DFT results

Task: estimate the DFT-r2SCAN result for a thin (100)-oriented layer of Au2Cu8Ge (about 13 Å thick (on the ordered crystal's own axes)).
Answer: density of states within about 0.2 eV of the Fermi level 0.335 states/eV per atom

Q: What does DFT-r2SCAN give for an I-on-Po substitution in La2PoH4 in R-3m, rhombohedral (1 in 4)?
A: The computed widest gap near the Fermi level is 1.673 eV and the computed gap between filled and empty levels is 0.000 eV.

Q: What does PET-MAD-S 1.6 (machine-learned potential) give for Ag substituting for Mg in CaMg2Ir in Cmcm (1 in 16)?
A: The substitution energy is 0.53 eV.

Task: estimate the DFT-PBEsol result for μ-phase Ta7Fe6.
Answer: lattice constant a 4.890 Å, lattice constant c 26.63 Å, density 14.47 g/cm³, mean distance to the nearest neighbour 2.542 Å and shortest distance between two atoms 2.387 Å

Q: What does DFT-r2SCAN give for the (10-10) facet of HfIrIn in P-62m, hexagonal (8.8 Å film)?
A: The surface energy is 1.85 J/m².

Task: estimate the DFT (LDA) result for a neutral Mg vacancy (site 2 of 2) in ordered Mg0.5Zn0.5Se in Cm, monoclinic (under +0.8% of biaxial strain in the (10-10) plane ({211} on the underlying cubic axes), 32-atom cell, from the pure elements) (remark: doubtful: it includes the strain energy of another functional's geometry).
Answer: formation energy 5.04 eV

Task: estimate the r²SCAN+rVV10 result for hexagonal Ni3Sn.
Answer: density of states within about 0.4 eV of the Fermi level 0.790 states/eV per atom

Q: What does mBEEF give for Li5ReO6 in C2/m, monoclinic?
A: The computed widest gap near the Fermi level is 2.512 eV and the computed gap between filled and empty levels is 2.512 eV.